* HfTiO4 in Pmn21, (100) surface, 3.9 Å film: DFT (PBE) (remark: doubtful: it includes the strain energy of another functional's geometry) surface energy 0.5 J/m^2
* HfZr2N3 in Immm, no. 71, (001) facet, 14.6-Å-thick slab: SevenNet-l3i5 (machine-learned potential) surface energy 2.1 J/m^2
* RuFe in Pm-3m, no. 221, (110) facet, 10.5-Å-thick slab: CHGNet 0.3.0 (machine-learned potential) surface energy 1.1 J/m^2
* rutile VO2 in P42/mnm, (100) surface, 11.5 Å film: MACE-MPA-0 (machine-learned potential) surface energy 0.8 J/m^2
* C40 vanadium disilicide, (0001) facet, 10.5-Å-thick slab: DFT (PBEsol) surface energy 2.4 J/m^2
* CaB6 (calcium hexaboride) in Pm-3m, no. 221, (110) facet, 11.7-Å-thick slab: PET-OMat-S+D3(BJ) (machine-learned potential) surface energy 3.2 J/m^2
* wolframite-type zinc tungstate, (001) facet, 4.9-Å-thick slab: PET-OMat-S (machine-learned potential) surface energy 0.7 J/m^2
* ordered TiGe0.5Si1.5 in C2, no. 5, (100) facet, 4.2-Å-thick slab: r2SCAN meta-GGA (remark: doubtful: it includes the strain energy of another functional's geometry) surface energy 1.5 J/m^2
* cubic silver(I) oxide in Pn-3m, no. 224, (111) facet, 10.9-Å-thick slab: PET-MAD-S 1.6+D3(BJ) (machine-learned potential) surface energy 0.8 J/m^2
* ordered Cd0.5Zn0.5S in R3m, no. 160, (11-20) facet, 7.9-Å-thick slab: DFT-LDA surface energy 0.5 J/m^2
* ZrVSi2 in Pmn21, no. 31, (100) facet, 7.3-Å-thick slab: DFT (PBE) (remark: doubtful: it includes the strain energy of another functional's geometry) surface energy 1.8 J/m^2
* LuAl3 in P63/mmc, (0001) surface, 9.2 Å film: PET-OMat-S (machine-learned potential) surface energy 1.0 J/m^2
* ordered Zr0.5Ti0.5Ge0.5Si1.5 in C2, no. 5, (100) facet, 8.7-Å-thick slab: r2SCAN meta-GGA surface energy 1.5 J/m^2
* In2GaPAs2 in P3m1, (11-20) surface, 4.2 Å film: DFT (PBE) surface energy 0.3 J/m^2
* SiC in C2/m, (100) surface, 10.0 Å film: non-SCC DFTB (tight binding) surface energy 0.8 J/m^2 [measured: SiC (hexagonal, P63mc): mean surface energy 3 J/m²]
* Cu3Zn in R-3m, no. 166, (11-20) facet, 5.1-Å-thick slab: MACE-MPA-0 (machine-learned potential) surface energy 1.3 J/m^2
* Ca3NAs in Pnma, no. 62, (001) facet, 13.3-Å-thick slab: PBE+D3(BJ) (remark: doubtful: it includes the strain energy of another functional's geometry) surface energy 1.1 J/m^2
* rock-salt titanium mononitride, (001) facet, 12.6-Å-thick slab: DFT (PBE) (remark: doubtful: it includes the strain energy of another functional's geometry) surface energy 1.1 J/m^2
* ordered Sb2Se1.5Te1.5 in C2/m, no. 12, (010) facet, 6.2-Å-thick slab: PET-OMat-S (machine-learned potential) surface energy 0.3 J/m^2
* Ta2O5 (tantala) in Pmmn, no. 59, (010) facet, 6.6-Å-thick slab: DFT (PBE) surface energy 0.7 J/m^2
* ordered Ga0.8Al0.2P0.4As0.6 in R3m, no. 160, (11-20) facet, 5.9-Å-thick slab: PET-OMat-S+D3(BJ) (machine-learned potential) surface energy 0.9 J/m^2
* PdAuSn2 in P-3m1, no. 164, (10-10) facet, 11.0-Å-thick slab: SevenNet-l3i5 (machine-learned potential) surface energy 0.5 J/m^2
* gamma-nickel, (110) facet, 14.7-Å-thick slab: MEAM (force field) surface energy 2.0 J/m^2 [measured: Ni (Fm-3m): mean surface energy 2.28 J/m²]
* AuGe2 in Fm-3m, no. 225, (311) facet, 5.6-Å-thick slab: DFT-LDA surface energy 0.9 J/m^2
* ZnGeN2 in R-3m, (10-10) surface, 3.5 Å film: PET-OMAD-S (machine-learned potential) surface energy 1.7 J/m^2
* LaY3O6 in Cm, no. 8, (010) facet, 7.3-Å-thick slab: DFT (PBE) (remark: doubtful: it includes the strain energy of another functional's geometry) surface energy 1.1 J/m^2
* HfSnS4 in P21, (100) surface, 6.2 Å film: PET-OMAD-S (machine-learned potential) surface energy 0.2 J/m^2
* ordered Sc0.8Al0.2N in C2/m, no. 12, (100) facet, 4.5-Å-thick slab: r2SCAN meta-GGA (remark: doubtful: it includes the strain energy of another functional's geometry) surface energy 3.8 J/m^2
* FeGa3 in P42/mnm, (001) surface, 16.2 Å film: DFT (PBEsol) surface energy 1.9 J/m^2
* ordered Ga0.5Al0.5P in R3m, no. 160, (11-20) facet, 5.8-Å-thick slab: r2SCAN meta-GGA (remark: doubtful: it includes the strain energy of another functional's geometry) surface energy 1.0 J/m^2
* ordered SnS0.5Te0.5 in R-3m, no. 166, (11-20) facet, 6.4-Å-thick slab: SCAN (remark: doubtful: it includes the strain energy of another functional's geometry) surface energy 0.4 J/m^2
* ordered CuCl0.5Br0.5 in Pmc21, no. 26, (010) facet, 19.9-Å-thick slab: DFT (PBEsol) surface energy -0.1 J/m^2